Li4Ni2CoAlO8 in P-1
functional: r2SCAN
E_form: -1.9 eV per atom

Ti8NbC (titanium niobium carbide) in R-3m, no. 166
functional: r2SCAN
E_form: -0.2 eV per atom

InSiI5 in C2/c, no. 15
functional: r²SCAN+rVV10
E_form: -0.5 eV per atom

MgNiO2 (magnesium nickel oxide) in P2/m, no. 10
functional: r²SCAN+U
E_form: -2.1 eV per atom

Hg2InTaO6 (mercury indium tantalum oxide) in P21/c, no. 14
functional: HSE06
E_form: -1.5 eV per atom

B2 SrO
functional: r²SCAN+rVV10
E_form: -2.7 eV per atom
expt.: SrO (Fm-3m): formation enthalpy -590.4 kJ/mol, or -3.06 eV/atom (298 K)

LiMnAs (lithium manganese arsenide) in P-62m, no. 189
functional: r2SCAN
E_form: -0.6 eV per atom

CaLa2Te4 (calcium lanthanum telluride) in I-42d, no. 122
functional: r²SCAN+rVV10
E_form: -1.9 eV per atom

Sr2MgSb2 (strontium magnesium antimonide) in Cmc21, no. 36
functional: PBE
E_form: -0.9 eV per atom

NaMo2O4 (sodium molybdenum oxide) in Pm, no. 6
functional: PBEsol
E_form: -2.0 eV per atom

Ti2TcCoB2 in P21/m
functional: PBEsol
E_form: -0.7 eV per atom

PaAu2Ge2 (protactinium gold germanide) in C2/m, no. 12
functional: r2SCAN
E_form: -0.3 eV per atom

MgTi3CN3 in Pm-3m, no. 221
functional: r2SCAN
E_form: -1.5 eV per atom

RbCuCdS2 (rubidium copper cadmium sulfide) in P3m1, no. 156, no spin
functional: r2SCAN
E_form: -0.8 eV per atom

CsZnAsSe4 in I-4, no. 82
functional: r2SCAN
E_form: -0.6 eV per atom

BaCo4O8 in C2/m
functional: r2SCAN
E_form: -1.6 eV per atom

BiAlBr6 (bismuth aluminum bromide) in P-1, no. 2
functional: r²SCAN+rVV10
E_form: -1.0 eV per atom

Fe-Ni-Ga compound Fe2NiGa in P42/mmc, no. 131
functional: PBE
E_form: -0.2 eV per atom

ZrPtGe (zirconium platinum germanide) in Pnma, no. 62
functional: r2SCAN
E_form: -1.1 eV per atom

GdYI6 (gadolinium yttrium iodide) in R3, no. 146
functional: r²SCAN+rVV10
E_form: -1.6 eV per atom

WTeSe in Cm, no. 8
functional: r²SCAN+rVV10
E_form: -0.3 eV per atom

PtS2 in Pbca
functional: r²SCAN+D4
E_form: -0.4 eV per atom
expt.: PtS2 (P-3m1): formation enthalpy -108.8 kJ/mol, or -0.3759 eV/atom

CaCu4Mn3O12 (calcium copper manganese oxide) in Im-3, no. 204
functional: r2SCAN
E_form: -1.4 eV per atom

Cs2Co2O5 (cesium cobalt oxide) in C2, no. 5
functional: r²SCAN+U
E_form: -1.2 eV per atom